First-principles data

With DFT (r2SCAN), we obtain for planar-constrained hexagonal h-GaN with 8.33% of the cations replaced by Lu (clamped to the wurtzite phase's (0001) plane at -2% biaxial strain, one quasi-random Ga44Lu4N48 cell) (remark: not checked against measurements) an energy difference from the wurtzite film, E − E_film(wurtzite) of 590.7 meV per formula unit. With rev-vdW-DF2, we obtain for RuH on Al-terminated RuAl(100) a minimum adsorbate–surface Ru–Al distance of 2.46 Å, a nearest-neighbor distance from adsorbate Ru to surface Ru of 2.96 Å and a d_Ru–H of the adsorbed species of 1.64 Å. With rev-vdW-DF2, we obtain for P in place of one Si atom in the top plane of the Co/Si-terminated CoSi2(110) surface (remark: this method missed its lab check on pure metals) an E_form(P_Si) with respect to PH3(g) − 3/2 H2(g) and solid Si of -0.69 eV and an E_seg (vs. equivalent site 3.8 Å deep, negative when this site is preferred) of -0.49 eV. Calculations on an O atom (bonded to 1 In, 1 Ga and 1 Zn; 2.38 Å from the defect) at an O vacancy holding one H (charge +1; as H on metal; the missing O was bonded to 1 In, 1 Ga and 2 Zn; nearest metals Zn at 1.7 Å, Zn at 1.9 Å, Ga at 2.2 Å, In at 2.5 Å and Zn at 3.1 Å) in amorphous InGaZnO4 of low density (4.75 g/cm³) with HSE06 on r2SCAN geometries (remark: such values missed their lab check; a learned potential made the glass) yield a NQCC C_Q for ¹⁷O of 4.48 MHz. Calculations on the (211) surface plane of Pt2Si (diplatinum silicide) [I4/mmm, #139] (outer planes as cut: Si/Pt/Pt/Si at depths of 0.0/0.4/1.3/1.7 Å, axes: 4.0 × 4.0 × 6.0 Å) with rev-vdW-DF2 (remark: not checked against measurements) yield a surface energy σ (at mid-range chemical potentials) of 1.87 J/m², a surface energy σ (Si-poor limit) of 2.08 J/m² and a surface energy σ (Si-rich limit) of 1.66 J/m². Calculations on AlMe2Cl adsorbed on α-quartz SiO2(10-10) with 7.6 vicinal silanols per nm² (coverage 0.76 per nm², intact) with HSE06-D3//r2SCAN+rVV10 (remark: the same calculation in r2SCAN+rVV10 missed its lab check; counts from the monomer, though the vapour can be largely dimers) yield an adsorption energy, negative when adsorption is favourable of -1.45 eV. Calculations on the transfer of one hydrogen atom from AlH(CH3)2* to the surface, leaving Al(CH3)2*, on Al/Ni-terminated NiAl(110) at an initial coverage of 12.8 Al* per nm² (0.94 nm² cell) with RPBE//rev-vdW-DF2 (remark: an adsorbed state may be short-lived; the surface itself rearranges; the top lies below the separated reactants or products) yield a reverse activation energy relative to the separately adsorbed products of -0.11 eV. Calculations on the etch step (*Si)2(*SiF)SiF + MeOH(g) → (*Si)2(*SiF)Si(OCH3) + HF(g) (MeOH replacing F) on (2×1)-reconstructed Si(100) surface with each dimer atom capped by a single F (1.18 nm² cell) with HSE06-D3(BJ)//r2SCAN+rVV10 (remark: its k-points omit Γ, so the gap may be too wide) yield a lowest unoccupied energy level of the slab relative to vacuum after the reaction step and removal of any gaseous product of -4.75 eV. With DFT (PBEsol), we obtain for polar Pca2₁ Hf0.5Zr0.5O2 containing Lu on 6.25% of cation sites together with compensating O-site vacancies on 1.56% of O sites ((111) film at +2% biaxial strain, one quasi-random Hf15Zr15Lu2O63 cell, single domain, axis 1 the long one and 3 along the polarization as counted from fluorite) (remark: not checked against measurements) a d33,f along the film normal of 0.58 pm/V. With rev-vdW-DF2, we obtain for an ordered monolayer of the sulfonic acid C18H38O3S (R-SO3H → RSO3* + ½ H2, R = octadecyl) on pristine Ru(0001) (4.54 molecules per nm², 2 per cell) (remark: this kind of calculation missed its lab check; such tilts were far too large) a mean polar angle of the tail axes w.r.t. the surface normal of 39.5 °. Calculations on H on S's site in free-standing monolayer 1T-ZrS2 with rev-vdW-DF2 (remark: depends on the cell's size; a lower bound, as the guest's own compounds aren't counted; not checked against measurements) yield a defect formation energy in the neutral charge state, Zr-rich limit, H2 gas as the H reservoir of -0.16 eV and a defect formation energy in the neutral charge state, S-rich limit, H2 gas as the H reservoir of 2.19 eV. With hybrid DFT (HSE06), we obtain for F(i)-B(C) in 4H-silicon carbide (in its lowest form at each charge) (remark: it may have changed its form; a charge isn't stable at this strain; not checked against measurements) a defect level E(+2/+1) − E_v, (001) biaxial strain of -2% of -0.069 eV. Calculations on the gas-phase reaction Sc(MeCp)3 → Sc(cyclo[C(CH2)CHCHCHCH])(MeCp) + cyclo[C(CH3)CHCH2CHCH] with PBE0-D3(BJ) (remark: not checked against measurements) yield a reaction enthalpy at 298 K of 194.4 kJ mol⁻¹ and an entropy of reaction at 298 K and 1 bar of 182 J/(mol K). With DFT (r2SCAN), we obtain for the Σ53 (6-41)[11-2] symmetric tilt grain boundary in fcc Cu (remark: may depend on the cell's size) a minimum Cu-Cu distance of 2.36 Å. Calculations on a Cl atom (bonded to Hf, and to Hf of the surface) of intact adsorbed HfCl4 on fluorinated monoclinic HfO2(-111), with 18.3 F per nm² (coverage 0.76 per nm²) with r2SCAN ΔSCF on r2SCAN+rVV10 geometries (remark: its lab check passed, but had no case like this; the surface is metastable, as it has a lower form; partly dissociated, with a bond stretched by over 18%; a bond of the surface opens) yield a Cl 2p3/2 BE (vs. E_vac of the adsorbate-free surface, one-point calibration to experiment) of 205.45 eV. Calculations on the reaction CH3* + H* → CH4(g) (recombinative desorption) at neighbouring atoms of two dimers in one row (Si-CH3 and Ge-H) on otherwise H-covered Si(001) with a (2×1) reconstruction (2.36 nm² cell) with transition-state theory on HSE06-D3(BJ)//r2SCAN+rVV10 with a ωB97M-V cluster correction (remark: r2SCAN+rVV10 missed its lab check on barriers; a state with two lone dangling bonds may have a lower, spin-polarized form) yield a log10 of the rate constant in s⁻¹ at 400 °C of -9.4, a log10 of the rate constant in s⁻¹ at 600 °C of -4.2, a log10 of the rate constant in s⁻¹ at 800 °C of -0.9 and a log10 of the rate constant in s⁻¹ at 1000 °C of 1.3. Calculations on the reaction Zn(NMe2)* + F* + Ga(NMe2)3(g) → Zn(NMe2)2* + GaF(NMe2)2(g) at a top Zn atom (originally bonded to 4 F and 1 O) on fluorinated w-ZnO(10-10) (11.9 F/nm²) (1.34 nm² cell) with HSE06-D3(BJ)//r2SCAN+rVV10 (remark: not checked against measurements; the last uptake includes an O atom's return to its site; the surface is metastable, as it has a lower form) yield a ΔE_uptake of the ligand of -0.46 eV. With a collision-limit estimate on ωB97M(2)//PBE0-D3(BJ), we obtain for the gas-phase reaction Cu(acac)(vtms) → Cu(acac) + SiMe3(vinyl) (acac: acetylacetonato, vtms: vinyltrimethylsilane) (remark: not checked against measurements) a maximum possible log10 k∞ at 200 °C, k∞ in s⁻¹ of -1.2, a maximum possible log10 k∞ at 300 °C, k∞ in s⁻¹ of 2.5 and a maximum possible log10 k∞ at 400 °C, k∞ in s⁻¹ of 5.0. With DFT (r2SCAN), we obtain for the point defect P(Al) in CuAl2 (copper dialuminide) [I4/mcm, #140] (remark: another form has nearly the same energy) a point-defect relaxation volume from a 192-site supercell calculation of -1.2 Å3 and a d_min(defect–Al) of 2.50 Å. With HSE06 on r2SCAN geometries, we obtain for bulk ZnO (P63mc) in which aluminum occupies 2.78% of the zinc positions (impurity density 1.2×10²¹ cm⁻³) (periodic array of neutral dopants, at the undoped r2SCAN lattice, no spin-orbit coupling) (remark: not checked against measurements) an electron Fermi energy (E_F − E_c) with the donors replaced by host atoms and their electrons compensated by jellium of 1.214 eV. Calculations on Mg in place of one Mo atom 4.4 Å below the Mo(110) surface with BEEF-vdW on rescaled rev-vdW-DF2 geometries (remark: the same calculation in rev-vdW-DF2 missed its lab check on pure metals) yield a Mg-for-Mo substitution energy vs. solid magnesium and molybdenum of 0.75 eV. With PBEsol ΔSCF on HSE06 geometries, we obtain for an O atom (bonded to 2 Si at 1.63 to 1.64 Å with an angle of 139°; 2.6 Å from the defect's centre; 1.4 Å into the amorphous Si4O5N2 from the interface) at an O vacancy (charge 0; 1.3 Å into the amorphous Si4O5N2 from the interface) in a stack of Si4O5N2 on (001) silicon (remark: atoms' shifts narrowly missed their lab check; one small model of the interface) an E_B(O 1s, with defect) − E_B(O 1s, same atom without defect) of -0.25 eV, an initial-state contribution to the O 1s core-level shift relative to the same atom without the defect of -0.08 eV and a ΔE_B^final(O 1s), screening term only, vs. the same atom without the defect of -0.17 eV. Calculations on gaseous SeEtCl (name: chloro(ethyl)selenium) with ωB97M-V//ωB97X-D3(BJ) (remark: not checked against measurements) yield an IP_vert of 8.73 eV, an adiabatic ionisation energy of 8.63 eV, an EA_v of 0.00 eV, an AEA of 1.46 eV and an E(neutral) − E(anion) at the anion's equilibrium geometry of 2.98 eV. With PBE0-D3(BJ)//ωB97X-D3(BJ), we obtain for the gas-phase silylation Rh(acac)(cod) + SiH4 → Rh(SiH3)(cod) + Hacac (Hacac: acetylacetone (enol), acac: acetylacetonate, cod: 1,5-cyclooctadiene) (remark: not checked against measurements) an enthalpy of reaction at 298 K of 128.6 kJ mol⁻¹.